Simulation summary

Formula & Method & Remark & out-of-plane migration barrier through the layer, starting at the deepest site [eV] \\
\hline
single Ti atom on unsupported pristine trigonal-prismatic (1H) monolayer MoS$_2$ at 6% equibiaxial tensile strain & rev-vdW-DF2 on r2SCAN+rVV10 geometries & not checked against measurements; may not be converged; the highest hop lies on one face, not in the crossing & 1.29 \\
single Cs atom on freestanding h-BN monolayer with a 21.8° tilt grain boundary of pentagon-heptagon (5-7) pairs containing N-N bonds & rev-vdW-DF2 on r2SCAN+rVV10 geometries & not checked against measurements & 9.24 \\
one Re atom on free-standing monolayer 1H-WS2 with two neighbouring empty S columns & rev-vdW-DF2 on r2SCAN+rVV10 geometries & not checked against measurements; leaving the opening costs more; at its deepest site the atom has taken the place of one W, which it pushed off & 1.89 \\